{"compound": "LaInS2", "space_group": "R-3m", "system": "(0001) plane strained biaxially by +3%", "method": "evGW0@r²SCAN", "theoretical lowest direct band-gap energy E_dir [eV]": 2.715}
{"compound": "POI3", "space_group": "Pmn2_1", "method": "HSE06+D3", "theoretical lowest direct band-gap energy E_dir [eV]": 3.274, "directional harmonic mean hole mass ⟨1/mh*⟩⁻¹ [m_e]": 1.229}